DFT results

- K2NaI3 (Immm), (100) surface, 7.2 Å film: SCAN+rVV10 conduction band minimum below the vacuum level 1.8 eV
- HfZrSnSe6 (#146), nanosheet, 1 layer thick: rVV10 conduction band minimum below the vacuum level 5.8 eV